compound, system, theory, remark, result
initially unpassivated rhodium (111) surface with chlorine adsorbed to an areal density of 16.1 atoms/nm², 0.75 nm² cell, r²SCAN+rVV10, "a rebuilt layer, which a real surface needn't reach; r2SCAN+rVV10's magnetism here may be an artefact", "mean Bader charge of lifted surface Rh bonded to 5 Cl from the added atoms, before modification -0.05 e; mean net Bader charge after modification, lifted surface Rh atoms bonded to 5 added Cl atoms 0.97 e"
"GaN(0001) with a 3:4 F:top-layer Ga ratio, after substitution of 2.9 N nm⁻² by 3 F apiece", 1.05 nm² cell, r²SCAN+rVV10, "a rebuilt layer, which a real surface needn't reach; the polar slab has an unscreened field", "mean Bader charge of lifted surface Ga bonded to 3 F from the added atoms, before modification 1.79 e; mean net Bader charge after modification, lifted surface Ga atoms bonded to 3 added F atoms 2.17 e; mean length of the intact back bonds to F before the modification (lifted surface Ga bonded to 3 F of the added atoms) 1.964 Å; mean length of the intact back bonds to F after the modification (lifted surface Ga bonded to 3 F of the added atoms) 1.923 Å"
"germanium (100)-(2×1) with a single hydrogen on each dimer atom, after adsorbing 2.3 HF per square nanometre", 1.28 nm² cell, r²SCAN+rVV10, "a rebuilt layer, which a real surface needn't reach", "average Bader charge, before surface modification, on surface Ge atoms that receive 1 added H 0.31 e; post-modification mean Bader charge of surface Ge bound to 1 added H 0.64 e; pre-modification average Ge–Ge back-bond distance (bonds that remain unbroken) at surface Ge sites that bind 1 added H 2.447 Å; average length of the unbroken Ge–Ge back bonds after surface modification, for surface Ge atoms with 1 added H attached 2.431 Å"
"Si(111), with one OH on each top Si atom, after replacing 0.9 OH per nm² by F", 1.15 nm² cell, r²SCAN+rVV10, -, "average Bader charge, before surface modification, on surface Si atoms that receive 1 added F 0.87 e; post-modification mean Bader charge of surface Si bound to 1 added F 0.75 e; pre-modification average Si–Si back-bond distance (bonds that remain unbroken) at surface Si sites that bind 1 added F 2.351 Å; average length of the unbroken Si–Si back bonds after surface modification, for surface Si atoms with 1 added F attached 2.347 Å"
initially unpassivated tungsten (110) surface with sulfur adsorbed to an areal density of 4.7 atoms/nm², 0.85 nm² cell, r²SCAN+rVV10, -, "average Bader charge, before surface modification, on surface W atoms that receive 1 added S -0.07 e; post-modification mean Bader charge of surface W bound to 1 added S 0.20 e; pre-modification average W–W back-bond distance (bonds that remain unbroken) at surface W sites that bind 1 added S 2.717 Å; average length of the unbroken W–W back bonds after surface modification, for surface W atoms with 1 added S attached 2.723 Å"
"fluorinated (0001)-oriented α-phase Al2O3 with 15.3 bridging F nm⁻², loaded with 4.4 HF nm⁻²", 1.37 nm² cell, r²SCAN+rVV10, "a rebuilt layer, which a real surface needn't reach", "mean Bader charge of lifted surface O bonded to 2 H from the added atoms, before modification -1.73 e; mean net Bader charge after modification, lifted surface O atoms bonded to 2 added H atoms -1.29 e"
"reconstructed alpha-cristobalite SiO2(101) slab with NH2, 3.7 HF per nm² adsorbed", 1.63 nm² cell, r²SCAN+rVV10, "the surface is metastable, as it has a lower form", "average Bader charge, before surface modification, on surface N atoms that receive 1 added H -1.61 e; post-modification mean Bader charge of surface N bound to 1 added H -1.11 e"
initially unpassivated 4H-SiC(11-20) with 11.2 nm⁻² adsorbed F, 1.07 nm² cell, r²SCAN+rVV10, "a rebuilt layer, which a real surface needn't reach", "mean Bader charge of lifted surface Si bonded to 3 F from the added atoms, before modification 2.76 e; mean net Bader charge after modification, lifted surface Si atoms bonded to 3 added F atoms 3.28 e"